Calculated properties

According to r²SCAN, Ta- and N-doped o-HfO2 (Pca2₁), Ta on 6.25% of cation sites and N on 3.12% of anion sites (stress-free, one quasi-random Hf30Ta2O62N2 cell, single domain, axis 1 the long one and 3 along the polarization as counted from fluorite) (remark: not checked against measurements) has a second-order elastic constant C11 of 379 GPa, a second-order elastic constant C22 of 419 GPa, a second-order elastic constant C33 of 418 GPa, a second-order elastic constant C23 of 135 GPa, a second-order elastic constant C13 of 108 GPa and a second-order elastic constant C12 of 141 GPa.
According to PW6B95-D3(BJ)//ωB97X-D3(BJ), the bimolecular gas-phase abstraction step CH3 + WOF4 → CH3F + WOF3 (remark: the same calculation in ωB97M-V missed its lab check on transition metals' reaction enthalpies; strong spin-orbit coupling is left out) has a ΔrH(298 K) of 66.3 kJ/mol.
According to rev-vdW-DF2 on r2SCAN+rVV10 geometries, a single Mn adatom on suspended graphene containing a H-passivated divacancy, one H on each of its 4 edge atoms (remark: not checked against measurements; assumes that the spin changes freely) has a permeation barrier across the sheet, referenced to the lowest-energy site of 0.41 eV.
At the PBEsol level, Sn solute at the bcc Mo Σ5 (001) twist grain boundary (one solute atom per 0.99 nm²) (remark: the same calculation in r2SCAN missed its lab check) shows a minimum segregation energy over all sites, relative to a substitutional site in bulk Mo (negative if bound) of -0.69 eV.